Computed values

Crystal	Space group	Case	Method	Remark	Defect formation enthalpy ΔH<sub>f</sub> [eV]
zinc-blende Si<sub>0.5</sub>Ge<sub>0.5</sub>	-	neutral vacant Si site, in the silicon-rich limit, using a cell of 54 atoms	AM05	doubtful: it includes the strain energy of another functional's geometry	2.11
ordered Sn<sub>0.6</sub>Ge<sub>0.4</sub>	Cm	neutral vacant Ge site (site 2 of 4), in the germanium-rich limit, using a cell of 30 atoms	DFT (PBE)	doubtful: it includes the strain energy of another functional's geometry	0.86
CSi7	Amm2	neutral Si vacancy (site 5 of 5), 32-atom cell, C-rich	DFT (PBEsol)	-	1.33
HfC	P63mc	neutral Hf vacancy (site 1 of 2), 32-atom cell, C-rich	PET-OMat-S (machine-learned potential)	doubtful: it relaxed to a cell whose proportions differ from the given one's by over 8%	7.26
MoSSe	Pnma	neutral Se on the S site, 24-atom simulation cell, with respect to the elemental phases	r2SCAN+D3(BJ)-ATM	doubtful: it includes the strain energy of another functional's geometry	0.49
GeSi<sub>7</sub>Ta<sub>2</sub>W<sub>2</sub>	Cm	neutral vacant Si site (site 3 of 7), 36-atom simulation cell, with respect to the elemental phases	r2SCAN meta-GGA	-	2.58
C15 V<sub>2</sub>Zr	Fd-3m	neutral Zr on the vanadium site, in the zirconium-rich limit, using a cell of 24 atoms	PET-OMAD-S (machine-learned potential)	-	0.54
HfO<sub>4</sub>Sn	Cmmm	neutral vacant Sn site, 24-atom simulation cell, with respect to the elemental phases	MACE-MPA-0 (machine-learned potential)	-	11.31
CN<sub>3</sub>Nb<sub>4</sub>	Cm	neutral vacant N site (site 3 of 3), 24-atom simulation cell, with respect to the elemental phases	SevenNet-l3i5 (machine-learned potential)	-	3.21
ordered W<sub>0.5</sub>Mo<sub>0.5</sub>Al<sub>5</sub>	P312	neutral vacant Al site (site 2 of 5), 36-atom simulation cell, with respect to the elemental phases	WC	doubtful: it includes the strain energy of another functional's geometry	2.10
rhombohedral boron carbide	-	neutral vacant C site (2-fold site), in the carbon-rich limit, using a cell of 30 atoms	MACE-MPA-0 (machine-learned potential)	-	0.46
In3NPAs	P3m1	neutral As-on-P antisite (site 1 of 2), 36-atom cell, from the pure elements	DFT (PBEsol)	doubtful: it includes the strain energy of another functional's geometry	0.15
δ′-dititanium nitride	-	neutral vacant N site, in the nitrogen-rich limit, using a cell of 30 atoms	DFT (PBEsol)	-	4.88
W2Mo2S5Se3	P3m1	neutral Mo vacancy (site 2 of 2), 36-atom cell, from the pure elements	rVV10	-	5.04
Ca<sub>2</sub>MnO<sub>8</sub>Ti<sub>2</sub>	C2/m	neutral H interstitial defect, 26-atom simulation cell, with respect to the elemental phases	r2SCAN meta-GGA	doubtful: it includes the strain energy of another functional's geometry	0.95
AlGaInPSb<sub>2</sub>	P2<sub>1</sub>	neutral vacant Ga site, 24-atom simulation cell, with respect to the elemental phases	DFT (PBEsol)	doubtful	2.00